First-principles data

Compound & Symmetry & Case & Functional & Remark & Result & expt. \\
\hline
InGa$_2$AsP$_2$ & Cc, monoclinic & - & WC & doubtful: it includes the strain energy of another functional's geometry & E$_{mix}$ (ref. Ga$_3$AsP$_2$ and In$_3$AsP$_2$, both Cc) 11.62 meV atom⁻¹ & - \\
Ti$_2$ZrS$_3$Se$_3$ & P3m1, trigonal & arsenic substitutional on selenium (As$_{\mathrm{Se}}$) (site 1 of 3), with 16.7% arsenic & LDA+SOC & - & electronic DOS in a window of about ±0.4 eV centered on the Fermi energy 0.374 states/eV per atom & - \\
SiGeO4 & P63 & - & DFT-PBEsol & doubtful: the cell and its end members may not have kept one structure & E$_{mix}$ (ref. SiO$_2$ and GeO$_2$, both P6322) 13.28 meV atom⁻¹ & - \\
BeTeO4 & I-4 & Au substituting for Be, 1 in 5 & hybrid DFT (HSE06) & doubtful & theoretical largest E$_g$ near the Fermi energy 1.929 eV & - \\
BiSbSe$_3$ & R3m, rhombohedral & sheet, N = 2 layers & DFT (r2SCAN) & doubtful: it includes the strain energy of another functional's geometry & cleavage energy E$_{cl}$ 0.00 J m-2 & - \\
Mg$_3$ZnO$_4$ & Cmmm, orthorhombic & neutral oxygen monovacancy (V$_{\mathrm{O}}$) (next to 4 Mg and 2 Zn), 32-atom supercell & DFT-PBE & - & theoretical largest E$_g$ near the Fermi energy 2.271 eV; theoretical E$_{gap}$ (HOMO-LUMO) 2.271 eV & - \\
ScGeSbTe$_4$ & R3m, rhombohedral & sheet, 1 monolayer & r2SCAN+rVV10 & doubtful & ionization potential (IP) 5.03 eV & - \\
ScAg & - & (110) film, ca. 10 Å thick & DFT-PBE & - & electronic DOS in a window of about ±0.2 eV centered on the Fermi energy 1.080 states/eV per atom & - \\
Pb$_2$SSe & Pmn2$_1$, orthorhombic & - & PET-OMAD-S (machine-learned potential) & doubtful & mean atomic volume 27.1 Å3/atom & - \\
Ta$_4$NbC$_5$ & C2/m, monoclinic & - & DFT-PBEsol & - & theoretical bandgap 0.00 eV & - \\
RhNiAl$_2$ & P4/mmm, tetragonal & (110) slab, 10.4 Å thick layer & optB88-vdW & - & work function 4.70 eV & - \\
AgCu & C2/m, monoclinic & (001) slab, 12.9 Å thick layer & DFT (r2SCAN) & - & surface energy 1.18 J m-2 & - \\
NiAs-type CrTe & P63/mmc & (11-20) surface, 8.1 Å film & DFT (LDA) & - & work function 4.48 eV & - \\
HfSnO$_4$ & P2$_1$/m, monoclinic & (010) slab, 3.5 Å thick layer & PET-OMAD-S+D3(BJ) (machine-learned potential) & - & surface energy 1.38 J m-2 & - \\
Au & Fm-3m, cubic & (110) slab, 5.7 Å thick layer & DFT (LDA) & - & theoretical bandgap 0.00 eV & bulk Au (Fm-3m): band gap 0 eV (a metal, no gap) \\
Sn2SiGe3 & P3m1 & neutral Si-on-Sn antisite (site 1 of 4), 36-atom cell, from the pure elements & AM05 & doubtful: it includes the strain energy of another functional's geometry & formation energy -0.14 eV & - \\
Pb2Ti2O5S & Amm2 & - & PW91 & - & m$_e$* 1.06 m₀ & - \\
InGaP$_2$ & Pmn2$_1$, orthorhombic & (100) slab, 8.0 Å thick layer & MACE-MPA-0 (machine-learned potential) & - & surface energy 0.60 J m-2 & - \\
HfSnS$_2$Se$_2$ & Pm, monoclinic & sheet, 1 monolayer & DFT (LDA) & doubtful: it includes the strain energy of another functional's geometry & formation energy per atom -0.86 eV/atom & - \\
WTeMo$_2$O$_{12}$ & Imm2, orthorhombic & - & DFT-PBE & doubtful: it includes the strain energy of another functional's geometry & formation energy per atom -1.60 eV/atom & - \\
SnSiO$_4$ & P2$_1$, monoclinic & - & rigid-ion Morse (force field) & doubtful: it relaxed to a cell whose proportions differ from the given one's by over 8% & G$_{VRH}$ 30.21 GPa; VRH Young's modulus 62.79 GPa; ω$_{max}$(Γ) of the simulation cell 1018 1/cm; Poisson's ratio ν$_H$ in the Hill approximation 0.039; longitudinal acoustic velocity (polycrystalline average) 3.959 km/s; transverse wave speed c$_T$ in a polycrystalline solid 2.741 km/s & - \\
MgCdZn$_4$O$_6$ & P3m1, trigonal & aluminum substitutional on zinc (Al$_{\mathrm{Zn}}$) (site 4 of 4), on 1 of 12 sublattice sites & DFT-PBE & - & substitution energy E$_{sub}$ -3.12 eV & - \\
Ta$_3$NbO$_{10}$ & Pm, monoclinic & - & DFT (LDA) & - & mean nearest-neighbour (NN) distance of tantalum for a coordination number of 5 1.909 angstrom; mean nearest-neighbour (NN) distance of niobium for a coordination number of 5 1.909 angstrom & - \\
2H-TaSe$_2$ & P6$_3$/mmc, hexagonal & neutral selenium monovacancy (V$_{\mathrm{Se}}$), 24-atom supercell, Ta-rich conditions & DFT (r2SCAN) & doubtful: it includes the strain energy of another functional's geometry & formation energy 0.85 eV & - \\